Within GGA-PBEsol, Sc3AgZn3Si2 (P-62m, #189) is found to have a ΔE_f of -0.61 eV per atom. Within r²SCAN+D3(BJ), Ti3Te5Se (R3, #146) is found to have a ΔE_f of -0.90 eV per atom. Within PET-OMAD-S (machine-learned potential), B6AsN5 (P31m, #157) is found to have a ΔE_f of -0.73 eV per atom. Within DFT-LDA, CaMgZnAl (F-43m, #216) is found to have a ΔE_f of -0.18 eV per atom. MgCdHg2Te4 (Cm, #8) was studied in DFT-LDA, where its ΔE_f equals -0.36 eV per atom. Hg4SSe3 (Cm, #8) was studied in r²SCAN, where its ΔE_f equals -0.25 eV per atom. Na3PS4 (sodium tetrathiophosphate) (Pmn21, #31) was studied in rVV10 (remark: doubtful: it includes the strain energy of another functional's geometry), where its ΔE_f equals -0.95 eV per atom. CuCd2GaTe4 (I-4, #82) was studied in SCAN (remark: doubtful: it includes the strain energy of another functional's geometry), where its ΔE_f equals -0.37 eV per atom. Within r²SCAN, Fe7CoN2 (I4/mmm, #139) is found to have a ΔE_f of -0.05 eV per atom. ErCoZn (Imma, #74) was studied in PET-OMat-S (machine-learned potential), where its ΔE_f equals -0.26 eV per atom. InGaI6 (C2, #5) was studied in PET-MAD-S 1.6+D3(BJ) (machine-learned potential), where its ΔE_f equals -0.81 eV per atom. ZrTi3 (Cmcm, #63) was studied in HSE (remark: doubtful: it includes the strain energy of another functional's geometry), where its ΔE_f equals 0.07 eV per atom. HfZrMoRh (P4mm) was studied in DFT-LDA (remark: doubtful: it includes the strain energy of another functional's geometry), where its ΔE_f equals -0.47 eV per atom. NbW3CN3 (P3m1, #156) was studied in PET-OMat-S (machine-learned potential), where its ΔE_f equals -0.40 eV per atom. Fe2Rh4SnPb (Cmmm) was studied in HSE, where its ΔE_f equals -0.48 eV per atom. Zr2N2O (I4/mmm, #139) was studied in TM, where its ΔE_f equals -2.12 eV per atom. Within TPSS, TiCrSi4C6 (Pmm2, #25) (remark: doubtful: it includes the strain energy of another functional's geometry) is found to have a ΔE_f of -0.13 eV per atom. Within GGA-PBEsol, Pr2Cu2GeSn (P-6m2, #187) is found to have a ΔE_f of -0.52 eV per atom. BaSrSn2S4 (P2/m, #10) was studied in RPA@r²SCAN, where its ΔE_f equals -1.43 eV per atom. Within r²SCAN+rVV10, Re2SSeTe2 (R3m, #160) (remark: doubtful: it includes the strain energy of another functional's geometry) is found to have a ΔE_f of -0.01 eV per atom. Sc2PdGa3 (P3m1, #156) was studied in PET-MAD-S 1.6 (machine-learned potential), where its ΔE_f equals -0.77 eV per atom. Within GGA-PBEsol, Sn2GeSi (C2/m, #12) is found to have a ΔE_f of 0.08 eV per atom. Within BEEF-vdW, Pb2AlNbO6 (P4/mmm) is found to have a ΔE_f of -2.20 eV per atom. Within rVV10, HfTiSn2S4Se4 (P1, #1) (remark: doubtful: it relaxed to a cell whose proportions differ from the given one's by over 8%) is found to have a ΔE_f of -0.83 eV per atom.